a learned potential, harmonic, on a structure that the potential relaxed and DFT didn't run on Sr-Mg-Zn compound SrMg2Zn3 (P6/mmm) finished: lowest optical phonon at Γ (negative if imaginary) by a learned potential = 49 cm⁻¹, highest phonon at Γ without the LO shift by a learned potential = 271 cm⁻¹, lowest phonon among the waves that double the cell (negative if imaginary) by a learned potential = 42 cm⁻¹, most imaginary phonon (negative, or 0 if there is none) by a learned potential = 0 cm⁻¹, top of the phonon spectrum by a learned potential = 271 cm⁻¹, mean phonon frequency by a learned potential = 134 cm⁻¹